Simulation summary

Compound & Case & Functional & Remark & Result \\
\hline
interstitially incorporated H in amorphous In–Ga–Sn–Zn–O (atomic ratio In:Ga:Sn:Zn = 2:1:1:2) & avg. over sites & hybrid DFT (HSE06) & a learned potential made the glass; not checked against measurements & lowest single-hop barrier (charge +1, the proton moves to another O) 0.75 eV \\
gas-phase dissociation Sc(NMe2)2(OH) → Sc(NMe2)(OH) + NMe2 & - & r2SCAN-D4//ωB97X-D3(BJ) & not checked against measurements & bond dissociation energy at 0 K 3.51 eV \\
Hf0.5Zr0.5O2:Ge,Ce (6.25 and 6.25 cat%, respectively) in the monoclinic P21/c phase & stress-free, Hf14Zr14Ge2Ce2O64 SQS supercell, one configuration & DFT-LDA & - & mean static permittivity (at fixed strain) 19.5; lowest principal static permittivity (at fixed strain) 16.7; middle principal static permittivity (at fixed strain) 19.7; highest principal static permittivity (at fixed strain) 22.2 \\
transition state for the gas-phase protolysis reaction WO2ClI + HI → WO2I2 + HCl & on the S = 0 spin surface & ωB97X-D3(BJ) & - & W-Cl distance (breaking bond) 2.49 Å; W-Cl Mayer bond order (breaking bond) 0.64; H-I distance (breaking bond) 1.77 Å; H-I Mayer bond order (breaking bond) 0.64; W-I distance (forming bond) 2.83 Å; W-I Mayer bond order (forming bond) 0.56 \\
Si3N4/GaN (polar faces) & N atom (bonded to 3 Si at 1.71 to 1.77 Å; 3.6 Å from the defect's centre; 5.3 Å into the amorphous Si3N4 from the interface at the N face (000-1) of GaN) at an N vacancy (charge +1; 3.7 Å into the amorphous Si3N4 from the interface at the Ga face (0001) of GaN) in a stack & hybrid DFT (HSE06) & one small model of the interface; includes a wider rearrangement of the stack; a lower structure may be missing & intrinsic-atomic-orbital (IAO) charge of N (ground state) -1.12 e \\
SiO2/Si(110) stack & Si atom (bonded to 4 Si at 2.34 to 2.37 Å; 3.8 Å from the defect's centre; 6.5 Å into the Si from the other interface) at a Si vacancy (charge 0; 8.6 Å into the Si from the interface) in a stack & hybrid DFT (HSE06) & one small model of the interface & intrinsic-atomic-orbital (IAO) charge of Si (ground state) 0.00 e \\
initially bare Si(100), with buckled dimers (p(2×2)), then modified (added HBr: 0.8 per nm²) & recoil ejection of SiBr from the surface, kick along the outward normal to the group SiBr as a whole, which has 3 Si-Si bonds to the surface and whose Si lies 2.09 Å below the highest atom, 1.18 nm² cell at 0 K & RPBE on r2SCAN geometries & the same calculation in r2SCAN missed its lab check on differences between elements' cohesive energies & frozen-atom removal energy (to take neutral SiBr far away with every atom frozen) 5.54 eV \\
amorphous indium-zinc oxide (2:1 In:Zn) & In atom (bonded to 5 O; 3.14 Å from the defect) at interstitial H (charge -1; as a hydroxyl; nearest metals Zn at 2.4 Å, In at 2.8 Å, In at 2.9 Å, In at 3.0 Å and In at 3.1 Å) & DFT (r2SCAN) & such values missed their lab check, which had only other elements; a learned potential made the glass; metals trap two of the electrons, and in HSE06 such forms are almost never as stable as charge +1 & quadrupole coupling C_Q of ¹¹⁵In -255 MHz; field-gradient asymmetry η 0.80 \\